With DFT (r2SCAN), we obtain for Sr2Th3Pa2O13 in R-3m a net magnetic moment μ of 0.0 μB per atom.

Calculations on rubidium lithium rhenium chloride (RbLiReCl6) in Pmmm, #47 with r2SCAN+rVV10 yield a net magnetic moment μ of 0.0 μB per atom.

Calculations on delta′-NNb in P63/mmc, #194 with DFT (r2SCAN) yield a calculated density of 8.33 g cm⁻³, an E_hull (compound itself excluded from the hull) of 27 meV atom⁻¹, a cohesive energy (E_coh) of 6.92 eV atom⁻¹ and an electronic density of states at the Fermi level N(E_F) of 0.17 per eV per atom. Experimentally, NNb (phase not stated) has a cohesive energy of 347 kcal/mol. Experimentally, NNb (δ, cubic, B1 (rock-salt), Fm-3m) has a density of 8.47 g/cm³ (calculated from X-ray lattice constants).

With DFT (r2SCAN), we obtain for ReF4 in P2/c a calculated density of 5.91 g cm⁻³ and a cohesive energy (E_coh) of 4.34 eV atom⁻¹. In the lab, ReF4 (tetragonal) shows a density of 7.49 g/cm³ (298 K).

Calculations on lithium chromium sulfide (LiCrS2) in R3m, #160 with r2SCAN+rVV10 yield a net magnetic moment μ of 0.0 μB per atom.

With DFT (PBE), we obtain for cesium silver fluoride (Cs2AgF4) in Cmce, #64 a ΔE_f of -2.1 eV atom⁻¹.

Calculations on Co3Fe2TiO8 in R-3m with DFT (r2SCAN) yield a calculated density of 5.29 g cm⁻³, an E_hull (compound itself excluded from the hull) of 0 meV atom⁻¹ and a cohesive energy (E_coh) of 5.46 eV atom⁻¹.

With r2SCAN+U, we obtain for magnesium aluminum oxide (Mg3Al2O6) in C2/m, #12 a calculated band gap E_g of 6.0 eV.

With hybrid DFT (HSE06), we obtain for thallium copper sulfide (TlCu3S2) in R-3m, #166 a ΔE_f of -0.3 eV atom⁻¹. As measured, TlCu3S2 (C2/m) has a formation enthalpy of -159.2 kJ/mol (298 K, EMF).

Calculations on cesium palladium bromide (Cs2PdBr6) in P-3m1, #164 with optB86b-vdW yield a mean atomic volume of 33 Å³/atom.

With hybrid DFT (HSE06), we obtain for As2Rb2Si in Ibam, #72 a calculated band gap E_g of 1.7 eV.

Calculations on NaMg2InTe4 in Pmn21 with r2SCAN+rVV10 yield a calculated density of 4.07 g cm⁻³ and a cohesive energy (E_coh) of 3.03 eV atom⁻¹.

Calculations on lithium gold oxide (LiAuO2) in I4122, #98 with the RPA on the volume (on PBEsol's orbitals) yield a V_RPA of 11.82 Å³/atom.

Calculations on the Ti-Pd compound Ti2Pd3 in Cmcm, #63 with DFT (PBE) yield a shear elastic modulus of 42 GPa and a modulus of elasticity in tension of 115 GPa.

With r2SCAN+rVV10, we obtain for Y2PtAs in Cmcm a net magnetic moment μ of 0.0 μB per atom.

Calculations on CsF4IO2 in P-1, #2 with r2SCAN+rVV10 yield a net magnetic moment μ of 0.0 μB per atom.

With r2SCAN+U, we obtain for barium yttrium manganese oxide (BaYMn2O5) in P4/nmm, #129 a calculated density of 5.86 g cm⁻³ and an electronic density of states at the Fermi level N(E_F) of 0.07 per eV per atom.

With DFT (r2SCAN), we obtain for thallium silver iodide (TlAgI2) in I4/mcm, #140 a ΔE_f of -0.5 eV atom⁻¹.

Calculations on rock-salt HV with DFT (PBE) yield a calculated band gap E_g of 0.0 eV.

With DFT (r2SCAN), we obtain for LaAuZn in Pnma a ΔE_f of -0.7 eV atom⁻¹.

With PBEsol+DMFT at 600 K, paramagnetic, we obtain for ClO3Sr2V in P4/nmm, #129 (double counting: following, kelvin: 600) a paramagnetic DFT+DMFT gap of 0.8 eV, a maximum persistent local moment μ_loc (one Cartesian component, paramagnetic DMFT) of 1.9 Bohr magnetons and a largest instantaneous local magnetic moment along one axis from DMFT of 2.14 Bohr magnetons.

Calculations on Li2Mn2(SO4)3 in Cm with r2SCAN+U yield a calculated density of 2.89 g cm⁻³ and an E_hull (compound itself excluded from the hull) of 19 meV atom⁻¹.

Calculations on α-NaFeO2-type HfN2Sr in R-3m, #166 (compare: structure) with RPBE yield a V_RPBE of 14.79 Å³/atom and a RPBE enthalpy of formation ΔH_f at 0 K of -1.158 eV atom⁻¹.

With DFT (r2SCAN), we obtain for the Li-Ca-Ag compound LiCa2Ag in Fm-3m, #225 a mean atomic volume of 27 Å³/atom.

With r2SCAN, of the electrons alone, at long wavelengths, we obtain for B8Se12S3I6 in P21/m a n of 2.255 and a n_max − n_min of 0.802.

Calculations on Cl2F4Rb2Se in I4/mmm, #139 with hybrid DFT (HSE06) yield a calculated band gap E_g of 3.8 eV.

Calculations on Ca2MnCo3Si4 in C222 with DFT (r2SCAN) yield a shear elastic modulus of 78 GPa and a modulus of elasticity in tension of 189 GPa.

Calculations on barium iridium selenide (BaIr2Se4) in P2/m, #10 with r2SCAN+rVV10 yield a calculated density of 7.96 g cm⁻³, an E_hull (compound itself excluded from the hull) of 131 meV atom⁻¹ and a cohesive energy (E_coh) of 4.82 eV atom⁻¹.

With DFT (r2SCAN), we obtain for AsCe2O2 in P-3m1, #164 a calculated density of 6.79 g cm⁻³, an E_hull (compound itself excluded from the hull) of -13 meV atom⁻¹, a cohesive energy (E_coh) of 6.27 eV atom⁻¹ and an electronic density of states at the Fermi level N(E_F) of 1.08 per eV per atom.

With DFT (PBE), we obtain for LiTi2Cl6 in Fdd2 a highest magnetic moment on any atom of 1.11 Bohr magnetons, a volume magnetization μ_0M of 0.17 T and an energetic preference for ferromagnetism over the lowest-lying alternative ordering of 16 meV per magnetic atom.

Calculations on ordered Ba0.5Sr0.5MoO3 in P4/mmm, #123 (double counting: following, kelvin: 600) with PBEsol+DMFT at 600 K yield a percentage of magnetic-ion-derived states at the poorer edge of the DMFT gap E_g, reported as 0 if E_g is zero or set by a wide band of 0.0 %.

With DD-r2SCANH with spin-orbit coupling, we obtain for Cs2NiCl6 in Fm-3m a calculated band gap E_g of 2.9 eV.